Calculated properties

Q: What does optB88-vdW give for Cs2ThCl5I (I4mm) (remark: doubtful: it includes the strain energy of another functional's geometry)?
A: The enthalpy of formation is -2.33 eV/atom.

Task: estimate the r2SCAN+D3(BJ) result for ZrS3 (P21/m) (-1.2% biaxial strain in the (001) plane).
Answer: energy relative to the unstrained structure 3.039 meV/atom and average in-plane normal stress (+ tensile, − compressive) -1.901 GPa

Q: What does LDA give for Ca₃Sr₂BaAs₆ (R32, no. 155)?
A: The speed of sound (shear waves, polycrystal) is 2.529 km/s and the elastic Debye temperature θD is 276.6 K.

Q: What does PBEsol give for TaNb₅ (C2/m, no. 12)?
A: The electronic density of states near the Fermi level (within about 0.2 eV) is 1.447 states/eV per atom.

Task: estimate the BLYP result for MgCa₂Si₃ (R-3m, no. 166).
Answer: electronic density of states near the Fermi level (within about 0.2 eV) 0.314 states/eV per atom

Task: estimate the PET-OMat-S (machine-learned potential) result for Pd₂NbP₂ (P-3m1, no. 164).
Answer: incompressibility 158 GPa

Task: estimate the r2SCAN result for AlIn₂Sb₃ (P3m1, no. 156) (on the lattice of In2GaSb3).
Answer: frequency of the lowest Γ-point optical mode (negative values denote imaginary frequencies) 25.27 cm^-1

Q: What does LMBJ give for PdCa₂H₄ (I4/mmm, no. 139)?
A: The conduction-band effective mass is 0.31 m_e.

Q: What does PBEsol give for Ga₂Ni₄HfY (P-6m2, no. 187)?
A: The ρ(300 K) is 22.0 μΩ·cm.

Q: What does PBEsol+D3(BJ) give for TeSe₂ (C2/m, no. 12) (-3% biaxial strain in the (100) plane)?
A: The calculated bandgap energy is 0.21 eV.

Q: What does PBEsol give for LiNaSe (F-43m, no. 216)?
A: The atomic volume is 22.1 A^3/atom.

Q: What does r2SCAN+D3(BJ) give for HfIn₂N₂ (R-3m, no. 166) (remark: doubtful)?
A: The enthalpy of formation is -0.74 eV/atom.

Q: What does r2SCAN give for YAsV2O8 (I-4m2)?
A: The conduction-band effective mass is 1.54 m_e.

Q: What does HSE06 give for Ru₂SrS₄O₂ (C2, no. 5) (+1% biaxial strain in the (001) plane)?
A: The calculated bandgap energy is 0.00 eV.

Task: estimate the PBEsol result for CaNa₂O₂ (P-3m1, no. 164).
Answer: G_VRH 41.82 GPa, E_VRH 103.6 GPa, single-crystal elastic constant C11 137.7 GPa, single-crystal elastic constant C12 51.77 GPa and single-crystal elastic constant C13 40.29 GPa

Q: What does r2SCAN give for RbFeSe2 (I-4m2) (remark: not the ground state; doubtful: it relaxed to a cell whose proportions differ from the given one's by over 8%)?
A: The electronic density of states near the Fermi level (within about 0.2 eV) is 0.374 states/eV per atom, the mean Fermi speed is 1.508 10⁵ m/s, the electron spin polarization in an energy window around EF is -17.27 %, the G_VRH is 16.14 GPa, the E_VRH is 41.49 GPa and the single-crystal elastic constant C11 is 56.60 GPa.

Q: What does HSE06 give for Bi₂Mg₄AsPO₁₂ (Amm2, no. 38)?
A: The calculated bandgap energy is 4.95 eV.

Q: What does PBEsol give for KCs₂I₃ (P-3m1, no. 164)?
A: The elastic Debye temperature θD is 102.6 K.

Task: estimate the LDA result for InMg₃N (Pm-3m, no. 221) (remark: without LO-TO splitting).
Answer: highest phonon wavenumber at q = 0 (without LO–TO splitting) 451 cm^-1

Q: What does PBEsol give for PtTiBa₂O₆ (Fm-3m, no. 225)?
A: The frequency of the lowest Γ-point optical mode (negative values denote imaginary frequencies) is 127.2 cm^-1 and the Δn (ne − no) is 0.000.

Q: What does PET-MAD-S 1.6+D3(BJ) (machine-learned potential) give for Zn₇CdS₈ (P3m1, no. 156)?
A: The κl,avg (300 K) is 12.95 W m-1 K-1, the basal-plane (⊥ c) lattice thermal conductivity at room temperature is 15.18 W m-1 K-1, the lattice thermal conductivity in the c direction at room temperature is 8.493 W m-1 K-1 and the direction-averaged lattice contribution to the thermal conductivity at room temperature with every element isotopically pure is 14.14 W m-1 K-1.

Q: What does evGW0@PBEsol give for Au₂RbCs₅Br₄ (C2, no. 5)?
A: The calculated bandgap energy is 5.50 eV.

Q: What does HSE06 give for WTiCN (Amm2, no. 38)?
A: The enthalpy of formation is -0.70 eV/atom.

Q: What does mBEEF give for Hf2TiNi (P4mm)?
A: The atomic volume is 17.1 A^3/atom.